HSE06 gives VIrGa(10-10) in P-62m (18.6 Å thick film) a work function Φ of 4.50 eV. PBEsol predicts that Ga substituting for Zn in Mg5Zn in R32 (1 in 8) has a ΔE_sub of -0.24 eV. HSE06 predicts that the (110) surface of MgPtNiAl in F-43m (17.0 Å film) has a work function Φ of 4.39 eV. r2SCAN predicts that Ag4CuIn in Cm has an electronic DOS in a window of about ±0.4 eV centered on the Fermi energy of 0.270 states/eV per atom. HSE06 gives Nb10Ge7(11-20) in P-31m (7.8 Å thick film) a work function Φ of 4.04 eV. Stillinger-Weber (force field) predicts that CdZn3STe3 in Amm2 has a V/N of 27.4 A^3/atom. HSE06 gives Hf3NbAg4Ge8 in I4mm (remark: doubtful: it includes the strain energy of another functional's geometry) a ΔH_mix relative to HfAgGe2 (P4/nmm) and NbAgGe2 (P4/nmm) of -2.565 meV per atom. HSE06 predicts that CsLuTe2(11-20) in P63/mmc (8.8 Å thick film) has an E_surf of 0.33 J/m². HSE06 predicts that Zr6C2O(010) in Pnnm (11.3 Å thick film) (remark: doubtful: it includes the strain energy of another functional's geometry) has an E_surf of 2.30 J/m². r²SCAN+D3(BJ)-ATM predicts that Br substituting for Se in BeAg2GeSe4 in I-4 (1 in 16) has a total spin magnetic moment of the cell of 1 μ_B and a maximum spin magnetic moment on a single atom of 0.221 μ_B. HSE12s predicts that AuInBi(11-20) in P63mc (9.0 Å thick film) (remark: doubtful) has a work function Φ of 3.85 eV. HSE06 gives a neutral Sc-on-Rh antisite in Sc5Rh2Au in Fmmm (32-atom cell, from the pure elements) (remark: doubtful: it includes the strain energy of another functional's geometry) an E_f of 4.17 eV.